First-principles data

Within r²SCAN+rVV10, the reaction SbH3(g) → SbH2* + H* (dissociative adsorption) at the two atoms of one dimer (bare Si and bare Si) on clean Si(001)-(2×1) (surface supercell of 2.36 nm²) (remark: this method missed its lab check on barriers; a lower path may exist) is found to have an activation barrier (from the adsorbed state) of 0.51 eV, a transition-state energy (relative to the separated reactants) of -0.45 eV and a reverse barrier of 2.23 eV. The reaction N-H* + Ru(PhEt)(Et-chd) → N-Ru(Et-chd)(PhEt·H)* (Ru(PhEt)(Et-chd) = (1-ethyl-1,4-cyclohexadiene)(ethylbenzene)ruthenium) on amorphous Si3N4 film surface with NH2 and NH site densities of 4.3 and 4.3 nm⁻², respectively (supercell area of 1.16 nm²) was studied in ωB97M-V//r²SCAN+rVV10 (remark: r2SCAN+rVV10 missed its lab check on barriers; a lower path may exist; crowded by its periodic images; its edge-sharing tetrahedra may be unusually reactive; one patch of a glass that a learned potential made; the adsorbed and transition states count from slightly different forms of the surface; the reference surface relaxed to a lower form; the slab has a lower form), where its activation barrier (from the adsorbed state) equals 2.42 eV. Within r²SCAN+rVV10, the etch step (*O)SiF3 + HCl(g) → *OH + SiClF3(g) (HCl breaking the last Si-O back bond; once the site has reacted with 1 HF) on α-quartz SiO2(0001) with a surface F density of 9.7 nm⁻² (in-plane cell area of 1.44 nm²) (remark: this method missed its lab check on barriers; a higher saddle may lie on the way) is found to have an activation barrier (from the adsorbed state) of 1.54 eV, a transition-state energy (relative to the separated reactants) of 1.32 eV, a reverse barrier (from the adsorbed products) of 1.32 eV and an overall barrier (largest rise from any state to a later one, desorption included) of 1.54 eV. The reaction Cl* + H* → HCl(g) (recombinative desorption) at the two atoms of one dimer (Si-Cl and Si-H) on otherwise pristine Si(001)-2×1 surface except for one Sn atom located just underneath the site (surface supercell of 2.36 nm²) was studied in r²SCAN+rVV10 (remark: this method missed its lab check on barriers; the saddle may be that of another motion), where its activation barrier equals 2.59 eV, its reverse barrier (from the adsorbed products) equals 0.01 eV and its overall barrier (largest rise from any state to a later one, desorption included) equals 2.87 eV.